Calculations on Mg hopping along O-Sn(for Si⁴⁺)-O at a Si(110)/SiO2 interface, model A (around 20: Si-O-Si 139° and 135°) with r²SCAN (VASP, on a learned potential's structure, cutoff ev: 750, spin orbit: False) yield a formation energy with respect to the atom in crystalline silicon of -5.72 eV. Calculations on a Σ9(114) grain boundary in Mo with O in hole 1 and C in hole 3 and S for its tight atom with r²SCAN (CP2K, on a learned potential's structure, mesh ang: 28, transmission mesh ang: 130) yield a specific resistance of 1.594 fΩ m².